TiN(111) bearing a full monolayer of O on the next N sites, one third of them capped with H, vs. amorphous SiO2 at 4.1 OH/nm², initial uptake of tricarbonyl(trimethylenemethane)ruthenium after the inhibitor butylphosphonic acid (100 Pa; a full layer wherever it stays), precursor at 10 Pa; transition-state theory on rev-vdW-DF2//r²SCAN+rVV10 (no better than guessing on published processes) (remark: this method missed its lab check on sticking probabilities; first steps on ideal surfaces, not a film's selectivity; one patch of a glass that a learned potential made; the reference surface relaxed to a lower form; the slab has a lower form; this approach missed its lab check on selectivity; uptake on SiO2 may be too high; uptake on oxidised TiN is rough); log₁₀(r(oxidised TiN)/r(SiO2)), T = 150 °C 6.2; log₁₀(r(oxidised TiN)/r(SiO2)), T = 250 °C 4.9